We ran r2SCAN on I4/mmm Pt2Si(112) with one adsorbed C atom per cell (in-plane cell area 137 Å²) (remark: not checked against measurements) and found that its k∥-conserving fraction of electron reflection is 0.61 and its interband reflection fraction for electrons is 0.39.